Calculated properties

At the r2SCAN level, Zr2Ni2Li (space group P4/mbm) shows a formation energy from the elements of -0.26 eV/atom.

At the vdW-DF-C09 level, Sr4InAu3N4 (space group I4mm) (remark: doubtful: it includes the strain energy of another functional's geometry) shows a ΔE_mix vs. P4/nmm SrInN and P4/nmm SrAuN of -28.66 meV atom⁻¹.

At the r2SCAN+SOC level, the (10-11) facet of AlB2-type zirconium diboride (space group P6/mmm) (6.5 Å slab) shows a workfunction of 3.96 eV. In the lab, ZrB2 (P6/mmm) shows a work function of 3.7 eV (probably effective work function, type uncertain, thermionic emission).

At the r2SCAN+rVV10 level, a neutral Ge vacancy in Zr4Co7Ge6 (space group Im-3m) (34-atom cell) shows a near-Fermi-level density of states (DOS, window half-width ≈ 0.4 eV) of 0.584 states/eV per atom.

According to PBEsol, a Ti_{Ca} center in BaCa2Mg9 (space group R-3m) (16.7% Ti substitution) has an a-axis length of 6.167 angstrom, a c-axis lattice parameter of 29.88 angstrom, a mean distance between the dopant and its 16 nearest neighbours of 3.579 angstrom and an atomic volume change ΔΩ/Ω0 of -2.442 %.

According to r2SCAN+SOC, a Mg_{Zr} center in dizirconium silicide (space group I4/mcm) (1 of 16 replaced) has a near-Fermi-level density of states (DOS, window half-width ≈ 0.4 eV) of 0.608 states/eV per atom.

At the HSE06 level, a neutral Se vacancy (site 2 of 3) in a sheet of HfSnSSe3 (24-atom cell, from the pure elements) shows an E_form of 1.05 eV.

At the r2SCAN level, Zr6GaO (space group R-3) shows a cell volume per atom of 19.7 A^3/atom.

According to vdW-DF3-opt1, the (010) facet of CsSnFBr2 (space group P21/m) (13.1 Å slab) (remark: doubtful: it includes the strain energy of another functional's geometry) has a surface energy γ of 0.29 J/m².

According to WC, a Cl_{C} center in carbon (space group Fd-3m) (1 of 54 replaced) (remark: doubtful) has a total magnetic moment per cell of 0.333 μ_B and a max. atomic spin moment ms of 0.038 μ_B.

At the vdW-DF-cx level, a neutral Li vacancy in Li3BaTa4O12 (space group Im-3) (40-atom cell) (remark: doubtful: the average over energy may be far from the value at the Fermi level itself, and can even change the other way) shows a near-Fermi-level density of states (DOS, window half-width ≈ 0.4 eV) of 0.105 states/eV per atom.

According to r2SCAN+SOC, Mg4Au3Bi (space group R-3m) has a near-Fermi-level density of states (DOS, window half-width ≈ 0.4 eV) of 0.289 states/eV per atom.

According to MACE-MPA-0 (machine-learned potential), an Al_{Zn} center (next to 4 Ir and 4 Zn) in TaIrZn2 (space group F-43m) (1 of 16 replaced) has a ΔE_sub of -0.93 eV.

According to MACE-MPA-0 (machine-learned potential), Zr3Ir2RhAl3 (space group P-62m) has a lowest optical phonon frequency at Γ (imaginary shown as negative) of 94.04 cm^-1.

According to PBE0, a N_{O} center (next to 1 Zr) in SrLa2ZrO6 (space group R3) (16.7% N substitution) has a computed gap between the highest occupied and lowest unoccupied levels of 2.762 eV, a total magnetic moment per cell of 1 μ_B and a max. atomic spin moment ms of 0.548 μ_B.

At the PBEsol level, RhAg8 (space group I4/mmm) shows a K0 of 132 GPa.

At the r2SCAN level, SrMg2Zn2In2 (space group R-3m) shows a computed bandgap energy of 0.00 eV.

At the LDA level, an atomically thin sheet of WReS4 (space group Cm) (thickness of 2 layers) shows a workfunction of 4.53 eV.

According to rev-vdW-DF2, an atomically thin sheet of 1T-tantalum(IV) sulfide (space group P-3m1) (thickness of 3 layers) has an energy of cleavage of 0.44 J/m².

According to r2SCAN, an Ag_{Bi} center in Bi2Ge3O9 (space group P63/m) (1 of 4 replaced) has a computed maximum bandgap in the neighbourhood of the Fermi energy of 3.155 eV and a computed gap between the highest occupied and lowest unoccupied levels of 0.441 eV.

According to r2SCAN, the (110) facet of TiW (space group Cmme) (3.9 Å slab) has a workfunction of 3.96 eV.

According to r2SCAN, the (100) facet of Cd4HgS4Te (space group Imm2) (4.2 Å slab) has a surface energy γ of 0.30 J/m².

At the r2SCAN+D3(BJ)-ATM level, the (10-11) surface of Ba3Sr2In4 (space group P-3m1) (18.4 Å film) shows a surface energy γ of 0.64 J/m².

According to r2SCAN+SOC, a Sc_{Zr} center in Zr2Pd9Zn (space group P4/mmm) (1 of 4 replaced) (remark: doubtful: it includes the strain energy of another functional's geometry) has a ΔE_sub of 0.04 eV.